V₅Mo₃ (space group P4/mmm, #123)
functional: DFT-r2SCAN
reflectance (450 nm): 57 %
reflectance (550 nm): 60 %
reflectance (633 nm): 60 %
reflectance (650 nm): 61 %

Ba₂Zn₅Si (space group Cmcm, #63)
functional: DFT-r2SCAN
reflectance (450 nm): 49 %
reflectance (550 nm): 58 %
reflectance (633 nm): 66 %
reflectance (650 nm): 66 %

Mg₂Au₄ZnSn (space group R3̄m, #166)
functional: DFT-r2SCAN
reflectance (450 nm): 79 %
reflectance (550 nm): 80 %
reflectance (633 nm): 77 %
reflectance (650 nm): 77 %

CaYAg6 (space group Pm-3)
functional: DFT-r2SCAN
reflectance (450 nm): 53 %
reflectance (550 nm): 65 %
reflectance (633 nm): 63 %
reflectance (650 nm): 62 %

manganese mononitride (space group F4̄3m, #216)
functional: DFT-r2SCAN
reflectance (450 nm): 38 %
reflectance (550 nm): 49 %
reflectance (633 nm): 55 %
reflectance (650 nm): 56 %

Mo₂NiRh (space group Pmmn, #59)
functional: DFT-r2SCAN
reflectance (450 nm): 62 %
reflectance (550 nm): 62 %
reflectance (633 nm): 61 %
reflectance (650 nm): 61 %

Pd₈SnTe₂ (space group C2/m, #12)
functional: DFT-r2SCAN
reflectance (450 nm): 53 %
reflectance (550 nm): 59 %
reflectance (633 nm): 63 %
reflectance (650 nm): 63 %

Ba₂Pd₆InAs (space group R3̄m, #166)
functional: DFT-r2SCAN
reflectance (450 nm): 52 %
reflectance (550 nm): 50 %
reflectance (633 nm): 48 %
reflectance (650 nm): 48 %

CaZn3 (space group Cmcm)
functional: DFT-r2SCAN
reflectance (450 nm): 60 %
reflectance (550 nm): 61 %
reflectance (633 nm): 62 %
reflectance (650 nm): 62 %

Pd₂PtZn₄ (space group Cmmm, #65)
functional: DFT-r2SCAN
reflectance (450 nm): 53 %
reflectance (550 nm): 59 %
reflectance (633 nm): 69 %
reflectance (650 nm): 70 %

La₂Cu₂Al (space group Immm, #71)
functional: DFT-r2SCAN
reflectance (450 nm): 56 %
reflectance (550 nm): 63 %
reflectance (633 nm): 63 %
reflectance (650 nm): 62 %

AgZr3S6 (space group R-3)
functional: DFT-r2SCAN
reflectance (450 nm): 33 %
reflectance (550 nm): 35 %
reflectance (633 nm): 31 %
reflectance (650 nm): 30 %

D023 MgAg₃
functional: DFT-r2SCAN
reflectance (450 nm): 55 %
reflectance (550 nm): 91 %
reflectance (633 nm): 95 %
reflectance (650 nm): 95 %

UHg₂ (space group P6/mmm, #191)
functional: DFT-r2SCAN
reflectance (450 nm): 60 %
reflectance (550 nm): 61 %
reflectance (633 nm): 61 %
reflectance (650 nm): 62 %

SrRu₂BP (space group I4mm, #107)
functional: DFT-r2SCAN
reflectance (450 nm): 37 %
reflectance (550 nm): 39 %
reflectance (633 nm): 38 %
reflectance (650 nm): 37 %

MgCo₃Si₇ (space group R3̄c, #167)
functional: DFT-r2SCAN
reflectance (450 nm): 50 %
reflectance (550 nm): 52 %
reflectance (633 nm): 50 %
reflectance (650 nm): 49 %